Calculated properties

crystal; symmetry; system; method; remark; result
Al₃CuCo₃; #160; +3% [0001] uniaxial strain, lateral dimensions fixed; DFT (r2SCAN); -; magnetization M 0.67 μB per atom
Al₄NP₂As; #156; -; DFT-PBEsol; -; volume 18.3 Å3/atom
GaHgLa; #194; -; hybrid DFT (HSE06); -; formation energy per atom -0.66 eV atom⁻¹
SnHf₃Se₃Te₅; #156; under 3 GPa pressure; DFT (LDA); -; electronic density of states near the Fermi level (within about 0.4 eV) 0.267 states/eV per atom
Be₃MgSe₄; #215; -3% isotropic strain within the (001) plane; HSE06+BSE; -; refractive index at 589 nm including excitonic effects 2.587
Al₂CuNSe₂; #119; -; DFT (r2SCAN); -; "calculated density 4.701 g/cm3; mean NN distance 2.183 Å; length of lattice vector a 3.595 Å; lattice constant c 15.82 Å; average N-site bond length (4 nearest neighbors) 2.003 Å"
AlLi₃La₂Ge₄; #115; -; DFT-PBEsol; -; formation energy per atom -0.65 eV atom⁻¹
Rh₇Zn; #225; -; HSE12; doubtful; electronic density of states near the Fermi level (within about 0.2 eV) 0.543 states/eV per atom